Simulation summary

[rev-vdW-DF2] O-precovered Ru(0001) (11.8 O per nm²) with adsorbed CH, 1.02 nm² cell: q_ads (Bader) = -0.25 e, adsorption-induced work function change = -0.25 eV, largest harmonic frequency of the adsorbed species = 3029 cm⁻¹
[rev-vdW-DF2] H* on Rh(111) with 9.9 pre-adsorbed CO* per nm², 1.01 nm² cell: q_ads (Bader) = -0.13 e, adsorption-induced work function change = -0.12 eV, largest harmonic frequency of the adsorbed species = 1149 cm⁻¹
[r2SCAN+rVV10] adsorbed SiH4 on amorphous SiO2 at an OH coverage of 4.1 groups per nm², coverage 0.69 per nm², intact (remark: one small patch, and a learned potential made the glass; the surface is metastable, as it has a lower form): adsorbate net charge from Bader analysis = 0.01 e, adsorption-induced vacuum level shift = -0.01 eV
[rev-vdW-DF2] NH3 adsorbed on Mo(110) precovered with 2.3 (Cp) per nm², 1.75 nm² cell: q_ads (Bader) = 0.03 e, adsorption-induced work function change = -0.10 eV, largest harmonic frequency of the adsorbed species = 3426 cm⁻¹